bulk diffusion of Cl in Cu | PBEsol (remark: the same calculation in r2SCAN missed its lab check) | diffusion activation energy Q, including any defect formation 1.60 eV
lattice diffusion of Si in fcc Al | PBEsol (remark: the same calculation in r2SCAN missed its lab check) | diffusion activation energy Q, including any defect formation 1.28 eV
lattice diffusion of O in fcc Rh | PBEsol (remark: the same calculation in r2SCAN missed its lab check) | diffusion activation energy Q, including any defect formation 1.48 eV
Mo self-diffusion along the Σ5 (210)[001] symmetric tilt grain boundary in bcc Mo | RPBE (remark: the same calculation in r2SCAN missed its lab check; may depend on the cell's width) | Q along [001] (formation + migration) 0.75 eV | Q along [1-20] (formation + migration) 2.05 eV | minimum activation energy over directions, referenced to bulk diffusion -3.20 eV
W self-diffusion along the Σ17 (530)[001] symmetric tilt grain boundary in bcc W | r2SCAN (remark: this method missed its lab check) | Q along [001] (formation + migration) 2.88 eV | Q along [3-50] (formation + migration) 2.94 eV | minimum activation energy over directions, referenced to bulk diffusion -2.61 eV